Crystal; Symmetry; Theory; Remark; Mean atomic volume [A^3/atom]
CsRbMgFeH6; P3m1, #156; SG4; -; 15.4
Sr3In2P4; Pnnm; SevenNet-l3i5 (machine-learned potential); -; 27.5
Rb2AgRhCl6; P-3m1, #164; r2SCAN+D3(BJ)-ATM; -; 27.2
Cs2InBr2Cl3; Fmm2, #42; PBE0; doubtful: it relaxed to a cell whose proportions differ from the given one's by over 8%; 42.5
MoCoNi2Si5; Imm2, #44; r²SCAN; -; 13.3
ordered Ga0.75Al0.25P0.75As0.25; Pm, #6; PBEsol; -; 20.8
NaBC; P-6m2, #187; r²SCAN; -; 9.5
ordered Mg0.4Cd0.1Hg0.5Te; C2, #5; r²SCAN; -; 34.8